| crystal | case | theory | remark | shortest edge of the pseudocubic cell [Å] | middle edge of the pseudocubic cell [Å] | longest edge of the pseudocubic cell [Å] |
|---|---|---|---|---|---|---|
| P42/nmc-phase ZrO2 with 3.12% Si cation substitution and uncompensated vacancies on 1.56% of the O sites | cell and ions relaxed to zero stress, single Zr31SiO63 SQS cell | DFT (PBEsol) | not checked against measurements | 5.061 | 5.061 | 5.152 |
| HfO2, orthorhombic Pbca, antipolar, V_O site fraction 4.69%, uncompensated | no external stress, supercell composition Hf32O61 | DFT (PBEsol) | not checked against measurements | 4.985 | 5.015 | 5.221 |
| t-Hf0.5Zr0.5O2:Al (P42/nmc) with 12.5% Al on the cation sublattice and 3.12% charge-compensating V_O on the O sublattice | 0% biaxial strain relative to the polar phase's (001) plane, lowest-energy orientation for this phase, one Hf14Zr14Al4O62 SQS cell | DFT (PBEsol) | not checked against measurements; the tetragonal cell is distorted, and is tetragonal only on average | 4.995 | 5.040 | 5.218 |
| tetragonal (P42/nmc) ZrO2 with Ti on 9.38% of the cation sites | stress-free, one quasi-random Zr29Ti3O64 cell | DFT (PBEsol) | not checked against measurements | 5.050 | 5.059 | 5.196 |